Computed values

## LiNaTe [P-62m]
DFT-HSE06 results
calculated largest energy gap near the Fermi level: 3.079 eV
calculated E_gap (HOMO-LUMO): 3.079 eV